At the HSE06 level, orthorhombic NaSnBr3 (#36) shows a mean electron effective mass of 0.57 electron masses.
According to HISS, orthorhombic MgHg2Te3 (#36) has a mean electron effective mass of 0.10 electron masses.